In2GaAs3(11-20) surface (P3m1), 6.3 Å thick film by r²SCAN (remark: doubtful: it includes the strain energy of another functional's geometry) → γ_surf 0.6 J/m²
TaSiC2 (R3m), (11-20) surface, 4.8 Å film by LDA (remark: doubtful: it includes the strain energy of another functional's geometry) → γ_surf 2.4 J/m²
chalcopyrite CdGeAs2(110) surface, 4.2 Å thick film by PBEsol → γ_surf 0.5 J/m²
B1 HfN(001) surface, 6.8 Å thick film by PBE → γ_surf 1.5 J/m²
Nb2Cr2CN(110) surface (P4mm), 8.6 Å thick film by PBEsol → γ_surf 2.2 J/m²
epsilon-TiH2(101) surface, 12.7 Å thick film by r²SCAN (remark: doubtful: it includes the strain energy of another functional's geometry) → γ_surf 1.4 J/m²
YIn2GaN4(010) surface (Cm), 3.6 Å thick film by r²SCAN → γ_surf 1.1 J/m²
MoIr(10-10) surface (R-3m), 3.9 Å thick film by PBEsol → γ_surf 3.1 J/m²
ZnPb(110) surface (Pm-3m), 15.5 Å thick film by r²SCAN (remark: doubtful: it includes the strain energy of another functional's geometry) → γ_surf 0.4 J/m²
Ta2W(100) surface (Fmmm), 8.1 Å thick film by PBEsol → γ_surf 3.3 J/m²
CsTlClBr(110) surface (P4mm), 10.3 Å thick film by PBE → γ_surf 0.1 J/m²
Ni3Fe (I4/mmm), (100) surface, 5.3 Å film by PBE → γ_surf 2.3 J/m²